Computed values

With DFT-PBEsol, we obtain for the (110) face of Nb5Ru3 (No. 123) (9.0 Å thick layer) a DOS within ~0.2 eV of EF of 0.951 states/eV per atom.
Calculations on the (110) face of BiCu3Se4 (No. 31) (10.4 Å thick layer) with DFT (r2SCAN) yield a DOS within ~0.2 eV of EF of 0.687 states/eV per atom.